{"compound": "AuHO2", "system": "2D sheet", "method": "DFT (PBE)", "lattice parameter b [Å]": 4.587, "geometric thickness (center to center of the outermost atoms) [Å]": 1.129, "minimum distance from H to its nearest neighbors [Å]": 1.067, "longest H–neighbour distance in the first coordination sphere [Å]": 1.067}
{"compound": "Ca3BaO4", "space_group": "C2/m", "system": "under biaxial strain of -2.25% in the (010) plane", "method": "PBE+D3(BJ)", "calculated band gap [eV]": 2.83}
{"compound": "Bi5SbSeTe8", "system": "2D sheet, strained +2% along both in-plane axes", "method": "HSE06@PBE", "ionisation energy [eV]": 5.63}
{"compound": "Nb2Hf3C5", "space_group": "R-3m", "system": "(0001) in-plane biaxial strain of +2.4%, no out-of-plane cell relaxation", "method": "DFT-LDA", "calculated band gap [eV]": 0.00}
{"compound": "BaAg4SrO4", "space_group": "C2", "method": "HSE06@PBE", "calculated minimum direct band gap [eV]": 2.675}
{"compound": "YAl2GaN4", "space_group": "I4/mmm", "method": "DFT (PBEsol)", "volume [A^3/atom]": 10.5}
{"compound": "Re2HgGa", "space_group": "P4/mmm", "method": "PET-OMat-S (machine-learned potential)", "lowest optical phonon frequency at Γ (imaginary shown as negative) [cm^-1]": 73.62}
{"compound": "BaPbSr2Hf4O12", "space_group": "I4/mmm", "system": "+1% biaxial strain in the (001) plane, other dimensions held", "method": "DFT (PBEsol)", "remark": "doubtful", "harmonic average of the effective mass of holes over crystal directions [m0]": 1.291}
{"compound": "PbSnNb2O6", "space_group": "P4/mmm", "method": "LAK", "DOS within ~0.2 eV of EF [states/eV per atom]": 0.409}
{"compound": "MgCaH4", "space_group": "P2_1/m", "method": "DFT (PBE)", "remark": "without LO-TO splitting", "ω_max(Γ) [cm^-1]": 1403}
{"compound": "BiKO2", "space_group": "R-3m", "method": "DFT (PBE)", "formation energy from the elements [eV atom⁻¹]": -1.29}
{"compound": "BiCuNF", "space_group": "R3m", "system": "in the unit cell of CuBiNH", "method": "WC", "remark": "doubtful", "DOS within ~0.2 eV of EF [states/eV per atom]": 0.197}
{"compound": "Pt4SiGe3", "space_group": "Pm", "method": "DFT (PBEsol)", "minimum distance from Ge to its nearest neighbors [Å]": 2.484, "longest Ge–neighbour distance in the first coordination sphere [Å]": 2.987}
{"compound": "Sc2YN3", "space_group": "Immm", "system": "under uniaxial strain of -0.5% in the [100] direction", "method": "SevenNet-l3i5 (machine-learned potential)", "lowest optical phonon frequency at Γ (imaginary shown as negative) [cm^-1]": 181.8}
{"compound": "TiZrN2", "space_group": "P4/mmm", "method": "LAK", "remark": "doubtful: it includes the strain energy of another functional's geometry", "formation energy from the elements [eV atom⁻¹]": -1.73}
{"compound": "ZrTe2", "space_group": "P-3m1", "system": "+0.75% biaxial strain in the (0001) plane", "method": "optB88-vdW", "remark": "without LO-TO splitting", "ω_max(Γ) [cm^-1]": 206}